With HSE06 on r2SCAN geometries, we obtain for shear displacement of 1/2[1-10] across the (111) slip plane in cubic ZnSe (zinc selenide) (F-43m) (shuffle set, n = 10×10²⁰ cm⁻³) (remark: not checked against measurements) an unstable stacking-fault energy, relaxed only along the normal of 697 mJ/m².

Calculations on shear displacement of 1/3[-12-10] across the (10-10) slip plane in hexagonal Be (beryllium) (P63/mmc) with LDA on r2SCAN geometries (remark: not checked against measurements) yield an unstable stacking-fault energy, relaxed only along the normal of 1114 mJ/m².

With LDA on r2SCAN geometries, we obtain for shear displacement of 1/3[-12-10] across the (10-10) slip plane in hexagonal ZnO (zinc oxide) (P63mc) (d = 1.87 Å between the planes either side of the cut, n_h = 2×10²⁰ cm^-3) (remark: not checked against measurements) an unstable stacking-fault energy, relaxed only along the normal of 1163 mJ/m².

With RPBE on r2SCAN geometries, we obtain for shear displacement by [100] across the (011) plane in tetragonal MoSi2 (molybdenum disilicide) (I4/mmm) (d = 0.98 Å between the atomic planes on either side of the cut) (remark: not checked against measurements) an unstable stacking-fault energy, relaxed only along the normal of 1854 mJ/m².